First-principles data

At the DFT-PBEsol level, AgCo7 (P4/mmm) (remark: doubtful: two programs disagree under PBEsol) shows a formation energy from the elements of 0.15 eV per atom. According to AM05, Mg3CdHg2S6 (C2/m) has a formation energy from the elements of -0.70 eV per atom. At the SevenNet-l3i5 (machine-learned potential) level, Ti3CoIr2Al6 (Cmmm) (remark: doubtful: it relaxed to a cell whose proportions differ from the given one's by over 8%) shows a formation energy from the elements of -0.58 eV per atom. At the RPA@r2SCAN level, TaInO2 (R-3m) shows a formation energy from the elements of -1.75 eV per atom. According to DFT (LDA), ilmenite-type MgGeO3 (R-3) has a formation energy from the elements of -2.51 eV per atom. In experiments on MgGeO3 (phase not stated), the formation enthalpy is -1208.3 kJ/mol (298 K). At the AM05 level, BaSrAg2SbAs (C2/m) (remark: doubtful: it includes the strain energy of another functional's geometry) shows a formation energy from the elements of -0.76 eV per atom. At the DFT (r2SCAN) level, Ti2Rh4SiGe (Cmmm) shows a formation energy from the elements of -0.89 eV per atom. According to DFT-PBEsol, AuSiAs (R3m) has a formation energy from the elements of -0.01 eV per atom. According to MS1, NaGeAs (R3m) has a formation energy from the elements of -0.32 eV per atom. According to hybrid DFT (HSE06), In6BP4As3 (R3m) has a formation energy from the elements of -0.15 eV per atom. At the DFT (r2SCAN) level, In3AlAsSb3 (Amm2) shows a formation energy from the elements of -0.28 eV per atom. According to DFT-PBEsol, HgRh2O4 (Fd-3m) has a formation energy from the elements of -0.66 eV per atom. According to revTPSS, IrGa2 (Fm-3m) has a formation energy from the elements of -0.34 eV per atom. According to mBEEF, MgTaCu2 (P4/mmm) has a formation energy from the elements of 0.01 eV per atom. At the hybrid DFT (HSE06) level, CuAuSb4 (Fdd2) shows a formation energy from the elements of 0.03 eV per atom. According to DFT (r2SCAN), K2TeBr4 (I4/mmm) has a formation energy from the elements of -1.38 eV per atom. At the rSCAN level, SrMgSi (P42/mmc) (remark: doubtful: it includes the strain energy of another functional's geometry) shows a formation energy from the elements of -0.14 eV per atom. At the DFT-PBEsol level, CaZrP (P4/nmm) shows a formation energy from the elements of -1.00 eV per atom. According to SG4, HfPS (P4/nmm) has a formation energy from the elements of -1.29 eV per atom. According to r2SCAN+rVV10, AsCrF6 (R-3) has a formation energy from the elements of -2.56 eV per atom. According to HSE06+D3(BJ), Zr2TiTe6 (P-3m1) has a formation energy from the elements of -0.97 eV per atom. According to rev-vdW-DF2, Co3Ag2Al (C2/m) (remark: doubtful: it includes the strain energy of another functional's geometry) has a formation energy from the elements of 0.16 eV per atom. At the SOGGA level, BaAuAl6 (P4/mmm) shows a formation energy from the elements of -0.28 eV per atom. At the DFT-PBEsol level, CaTeF6 (Fm-3m) shows a formation energy from the elements of -2.79 eV per atom. According to DFT (LDA), cubic perovskite RbZnF3 has a formation energy from the elements of -2.92 eV per atom. At the r2SCAN+rVV10 level, CaPd2SiAs (I4mm) shows a formation energy from the elements of -0.85 eV per atom. At the DFT (r2SCAN) level, MgTlInZnF6 (F-43m) shows a formation energy from the elements of -2.65 eV per atom. At the PET-OMat-S (machine-learned potential) level, HgCd5Se2Te4 (P3m1) shows a formation energy from the elements of -0.45 eV per atom. According to DFT-PBEsol, NaLiMgS2 (P3m1) has a formation energy from the elements of -1.34 eV per atom. At the PET-MAD-S 1.6 (machine-learned potential) level, BeZn5S4Te2 (P3m1) shows a formation energy from the elements of -0.82 eV per atom. At the hybrid DFT (HSE06) level, CsGaPH (P3m1) shows a formation energy from the elements of -0.40 eV per atom. According to DFT (LDA), CuAuMg6Zn4 (Imm2) has a formation energy from the elements of -0.13 eV per atom.